crystal	system	method	remark	tantalum 4f7/2 core-electron binding energy shift (ΔCEBE) from the same level in the substrate [eV]
uncovered, distorted (100) face of TaN in its cubic phase	surface Ta atom (bonded to 5 N, and to O of the adsorbate; 0.5 Å below the adsorbate-free surface's top heavy atom; one of 2 alike) beside reacted H2O2 (split into 2 × OH (on Ta)), at a coverage of 0.65/nm²	RPBE ΔSCF on r2SCAN+rVV10 geometries	its lab check passed, but had no case like this; the thin slab distorts; the surface is metastable, as it has a lower form; the slab is probably too thin, so it may be 0.4 eV off; other products may be lower	0.09